Calculated properties

We ran rev-vdW-DF2//r2SCAN+rVV10 on the etch step (*O)3Si(OH) + HF(g) + HF(g) → (*O)3SiF + HF(g) + H2O(g) (HF replacing OH, with a second HF as the proton's relay) on amorphous SiO2 with a surface concentration of 1.4 free –OH sites/nm² (reacting Si initially has O nearest neighbors at 1.62, 1.64, 1.64 and 1.66 Å and loses its bond to the one at 1.62 Å, 1.45 nm² cell) (remark: not checked against measurements; one patch of a glass that a learned potential made; one site of one small amorphous model; other bonds change too; the surface is metastable, as it has a lower form) and found that its reaction energy from separated reactants to separated products is -0.38 eV, its ΔE (separated reactants → adsorbed products) is -1.11 eV and its energy required to desorb both gaseous products is 0.73 eV.
We ran DFT (r2SCAN) on an O atom (bonded to 1 In, 1 Ga and 1 Zn; 3.08 Å from the defect) at an O vacancy (charge 0; the missing O was bonded to 2 In and 1 Zn; nearest metals In at 2.1 Å, In at 2.2 Å, Zn at 2.5 Å, Zn at 2.8 Å and Zn at 3.6 Å) in low-density a-InGaZnO4 (ρ = 4.75 g/cm³) (remark: not checked against measurements; a learned potential made the glass; with the core hole its sign may differ) and found that its initial-state contribution to the O 1s binding energy shift from the average over O atoms in the defect-free film is 0.21 eV and its initial-state contribution to the O 1s binding energy shift, referenced to the same atom with no defect present is -0.18 eV.
We ran ωB97M-V//r2SCAN+rVV10 on the reaction Hf* + 4 Cl* + 2 HI(g) → Hf vacancy + HfCl2I2(g) + 2 HCl(g) at a top Hf atom (originally bonded to 4 O and 3 Cl) on chlorinated m-HfO2(-111), Cl areal density 9.2 × 10¹⁴ cm⁻² (in-plane supercell area: 1.31 nm2) (remark: r2SCAN+rVV10 missed its lab check on which materials etch; includes the strain of a crowded layer; may include a rearrangement of the surface) and found that its overall reaction energy per atom removed is 2.08 eV.
When a C atom (in C6H15O3Si; bonded to 3 H and C; one of 3 alike) of reacted Si(OEt)4 (split into C6H15O3Si (on Mo and O) and C2H5O (on Mo)) on Mo(110), with half a layer of O in threefold hollows (2×1) (coverage 0.89 per nm²) is calculated with r2SCAN ΔSCF on r2SCAN+rVV10 geometries (remark: not checked against measurements; other products may be lower), the initial-state part of the C 1s shift (relative to C bonded to 3 H and C in gaseous Si(OEt)4, after adding the adsorbate-free surface's work function) is 1.31 eV.
We ran HSE06 on r2SCAN geometries on an O atom (bonded to 4 In; 2.87 Å from the defect) at interstitial H (charge -1; as H on metal; nearest metals In at 1.8 Å, In at 2.0 Å, In at 2.8 Å, In at 3.2 Å and In at 3.3 Å) in In2O3 with an amorphous structure (remark: such values missed their lab check; a learned potential made the glass; usually not the lowest form at this charge) and found that its nuclear quadrupole coupling constant C_Q of ¹⁷O is -2.07 MHz.
When monoclinic (P21/c) ZrO2 with Al on 12.5% of the cation sites, Ti on 6.25% of the cation sites and compensating vacancies on 3.12% of the O sites (stress-free, one quasi-random Zr26Al4Ti2O62 cell) is calculated with HSE06 on r2SCAN+rVV10 geometries (remark: not checked against measurements), the energy of the highest filled state with respect to the polar Pca2_1 phase's, with the anions as the alignment reference is 0.05 eV and the anion-aligned conduction band edge, with the polar Pca21 phase's conduction band edge as zero is 0.20 eV.
When the reaction SiH3* + H* → SiH2* + H2(g) (elimination from an adsorbed fragment; the group's H leaves with the other site's H, and its Si atom bonds to that site) at two neighbouring atoms of a step's edge (C-SiH3 and C-H) on 4H-SiC(0001) with single-bilayer steps and hydrogen passivation everywhere but the reaction site (2.62 nm² simulation cell) is calculated with RPBE//r2SCAN+rVV10 (remark: not checked against measurements), the reaction barrier referenced to the starting point of the path is 3.26 eV and the reverse barrier height with respect to the products in their adsorbed state is 1.20 eV.
We ran r2SCAN-D4//ωB97X-D3(BJ) on the gas-phase dissociative electron attachment e⁻ + CHF2I → CF2I + H⁻ (remark: not checked against measurements) and found that its thermochemical threshold at 0 K is 3.25 eV.
When bis(ethylcyclopentadienyl)ruthenium adsorbed on a full inhibitor layer of butanoic acid (bound by nPrCOOH + NH2* → C4H7O2* + NH3; 4.3 per nm²) on NH2/NH-terminated amorphous Si3N4 (4.3 NH2/nm², 4.3 NH/nm²) (1.16 nm² periodic slab model) is calculated with rev-vdW-DF2//r2SCAN+rVV10 (remark: not checked against measurements; one patch of a glass that a learned potential made; the slab has a lower form), the adsorption energy of the intact molecule, negative when bound is -0.74 eV.
We ran r2SCAN (VASP) on tin replacing ruthenium at the intrinsic stacking fault on the (111) plane in cubic Ru [#225] (remark: not checked against measurements; the reference site may not be converged) and found that its ΔE_seg (site adjacent to the fault plane, nearest position, negative = segregation favored) is 0.775 eV and its segregation energy at the lowest-energy site near the fault (negative = bound) is -0.073 eV.
We ran r2SCAN+rVV10 on a single Mg adatom on the Mg(0001) surface and found that its adatom–Mg bond length (shortest) at the lowest-barrier diffusion transition state is 2.96 Å, its z_TS − z_top(clean) for the lowest-barrier hop is 2.16 Å and its magnitude of the adatom's Hirshfeld magnetic moment (spin only) at the easiest hop's transition state is 0.21 μB.
We ran r2SCAN+rVV10 on the etch step (*O)(*Si)(*SiH)SiH + F2(g) → (*O)(*SiH)SiHF + *SiF (F2 breaking the Si-Si back bond; O inserted in one of its back bonds) on H-terminated Si(100)-(2×1) (one H per dimer atom) (lateral cell size: 1.18 nm²) and found that its dipole moment change Δμ_z per cell (z pointing out of the surface, after minus before the step, any volatile product removed) is -0.10 e Å.
We ran rev-vdW-DF2 on RhCl(PF3)2 adsorbed on Rh(211) (remark: this method missed its lab check; a bond is so stretched that an adsorbate may be little more than its pieces; some starts fell apart, so it may be short-lived) and found that its adsorption energy E_ads (negative = bound) is -4.24 eV and its reaction energy of formation from solid rhodium and the gases HCl, HF, PH3 and H2 is -6.93 eV.
We ran DFT (r2SCAN) on the complex formed by a missing N atom and Ga substituting for Al (V_N–Ga_Al) in wurtzite AlN [#186] (minimum-energy configuration at every charge state) (remark: not checked against measurements) and found that its minimum principal component of the elastic dipole tensor for q = 0 (positive = expansive) is -1.5 eV, its P_2 (q = 0), elastic dipole tensor eigenvalue with P_1 ≤ P_2 ≤ P_3 (positive for expansion) is -0.4 eV and its largest principal value of the elastic dipole tensor in charge state 0 (positive for lattice expansion) is 5.6 eV.
When cation-deficient wurtzite Al0.75Sc0.25N with 4.17% of cation sites vacant to compensate Ge on 12.5% of cation sites (zero stress, one Al28Sc12Ge6N48 special quasirandom structure (SQS)) is calculated with r2SCAN+rVV10, the mean BEC of N perpendicular to c is -2.69 e and the mean Z*_33 of N (3 ∥ c) is -2.84 e.
When C2/Ir(111) is calculated with rev-vdW-DF2 (remark: this method missed its lab check), the formation energy w.r.t. CH4(g) + H2(g) is 3.70 eV.
When a Ga atom (bonded to 4 O; 2.65 Å from the defect) at an O vacancy (charge 0; the missing O was bonded to 1 In and 3 Ga; nearest metals In at 1.5 Å, Ga at 1.6 Å, Ga at 2.7 Å, Ga at 2.7 Å and Ga at 3.1 Å) in amorphous oxide of In and Ga in the atomic ratio 1:1 is calculated with LAK on r2SCAN geometries (remark: such values missed their lab check; a learned potential made the glass; includes a lasting rearrangement of the glass), the nuclear quadrupole coupling constant C_Q of ⁷¹Ga is -22.3 MHz.
When the bond scission of adsorbed COH that gives CO* and H* on cobalt (0001) is calculated with harmonic transition-state theory on r2SCAN+rVV10//rev-vdW-DF2 (remark: the same calculation in rev-vdW-DF2 missed its lab check on barriers), the log10 of the forward rate constant in s⁻¹ at 200 °C is 3.9, the log10 of the forward rate constant in s⁻¹ at 300 °C is 5.5, the log10 of the forward rate constant in s⁻¹ at 400 °C is 6.6 and the 300 °C reverse rate constant per site at unit coverages, log10(k/s⁻¹) is -4.7.
When a neutral Mo atom interacting with a neutral Pb atom in vacuum (lowest state found, V(r)/(Z_1Z_2e²/4πε_0r)) is calculated with scalar-relativistic r2SCAN (remark: not checked against measurements), the screening function φ(0.9 Å) is 0.00840 and the screening function φ(1 Å) is 0.00591.
We ran r2SCAN+rVV10 on atomic F adsorbed on fluorinated α-Al2O3(1-102), with 8.2 terminal F and 8.2 bridging F per nm² (0.82 adsorbates per nm²) (remark: the gap nearly closes, so it's sensitive to the cell and method; the clean slab may have lower forms; the surface is metastable, as it has a lower form; a bond of the surface opens) and found that its Q_Bader(adsorbate), net is -0.86 e, its change in vacuum level on adsorption is 0.44 eV and its modulus of the adsorbate's Hirshfeld-projected spin magnetic moment is 0.00 μB.
When reacted hexafluoroacetylacetone (enol) (split into C5HF6O2 (on Zr) and H (on O)) on hydroxylated (-111) face of monoclinic-phase ZrO2 bearing 4.5 bridging OH groups per square nanometer (adsorbate coverage of 0.75 per nm²) is calculated with r2SCAN on r2SCAN+rVV10 geometries (remark: other products may be lower), the ΔVL on adsorption with respect to the adsorbate-free substrate is -0.02 eV.